DFT results

LAK on r2SCAN geometries predicts that a Ga atom (bonded to 5 O; to 4 O without the defect; 2.52 Å from the defect) at interstitial H (charge -1; as a hydroxyl; nearest metals Ga at 2.5 Å, Ga at 2.7 Å, In at 2.7 Å, Ga at 3.3 Å and Zn at 3.3 Å) in low-density non-crystalline InGaZnO4 (mass density 5.24 g/cm³) (remark: such values missed their lab check; a learned potential made the glass; metals trap two of the electrons, and in HSE06 such forms are almost never as stable as charge +1; includes a lasting rearrangement of the glass) has a ⁷¹Ga QCC (C_Q) of -3.4 MHz.
DFT-r2SCAN gives a Ga atom (bonded to 4 O; 3.16 Å from the defect) at an O vacancy (charge +2; the missing O was bonded to 2 In and 1 Ga; nearest metals In at 2.4 Å, Ga at 2.6 Å, Ga at 2.8 Å, In at 3.0 Å and Ga at 3.2 Å) in amorphous In-Ga-Zn-O (In:Ga:Zn = 1:2:1) (remark: such values missed their lab check; a learned potential made the glass) a ⁷¹Ga QCC (C_Q) of -9.4 MHz and an asymmetry parameter η of the electric field gradient tensor of 0.80.
LAK on r2SCAN geometries predicts that a Ga atom (bonded to 4 O at 1.82 to 1.93 Å) in amorphous In-Ga-Zn-O (In:Ga:Zn = 1:3:2) (sample 5, generated by quenching, no defect introduced) (remark: such values missed their lab check; a learned potential made the glass) has a ⁷¹Ga QCC (C_Q) of -19.9 MHz.
DFT-r2SCAN predicts that a Ga atom (bonded to 4 O; 1.94 Å from the defect) at an O vacancy (charge 0; the missing O was bonded to 3 Ga; nearest metals Ga at 1.6 Å, Ga at 1.6 Å, Ga at 1.9 Å, Ga at 3.4 Å and Ga at 3.5 Å) in amorphous Ga2O3 (remark: such values missed their lab check; a learned potential made the glass) has a ⁷¹Ga QCC (C_Q) of -22.1 MHz and an asymmetry parameter η of the electric field gradient tensor of 0.29.
LAK on r2SCAN geometries gives a Ga atom (neighbours O at 1.82, 1.84, 2.05 and 2.07 Å; H at 1.68 Å; nearest metal Ga at 2.97 Å; 1.68 Å from the defect) at an O vacancy holding one H (charge -1; as H on metal; the missing O was bonded to 3 Ga; nearest metals Ga at 1.8 Å, Ga at 1.9 Å, Ga at 2.2 Å, Ga at 3.3 Å and Ga at 3.9 Å) in amorphous indium gallium oxide with an atomic In:Ga ratio of 1:5 (remark: such values missed their lab check; a learned potential made the glass; metals trap two of the electrons, and in HSE06 such forms are almost never as stable as charge +1) a ⁷¹Ga QCC (C_Q) of -17.0 MHz and an asymmetry parameter η of the electric field gradient tensor of 0.63.
r2SCAN with semicore states gives a Ga atom (bonded to 5 O at 1.87 to 1.96 Å) in amorphous indium gallium oxide with an atomic In:Ga ratio of 1:2 (sample 2, generated by quenching, no defect introduced) (remark: such values missed their lab check; a learned potential made the glass) a ⁷¹Ga QCC (C_Q) of -12.3 MHz.
DFT-r2SCAN predicts that a Ga atom (bonded to 5 O; 3.24 Å from the defect) at an O vacancy holding one H (charge -1; as H on metal; the missing O was bonded to 3 In; nearest metals In at 1.7 Å, In at 1.9 Å, In at 2.4 Å, Ga at 3.4 Å and In at 3.4 Å) in amorphous indium gallium oxide with an atomic In:Ga ratio of 1:1 (remark: such values missed their lab check; a learned potential made the glass; metals trap two of the electrons, and in HSE06 such forms are almost never as stable as charge +1) has a ⁷¹Ga QCC (C_Q) of 18.2 MHz and an asymmetry parameter η of the electric field gradient tensor of 0.73.
HSE06 on r2SCAN geometries gives a Ga atom (bonded to 4 O at 1.84 to 1.93 Å) in amorphous gallium zinc oxide with an atomic Ga:Zn ratio of 5:1 (sample 1, generated by quenching, no defect introduced) (remark: such values missed their lab check; a learned potential made the glass) a ⁷¹Ga QCC (C_Q) of 13.7 MHz.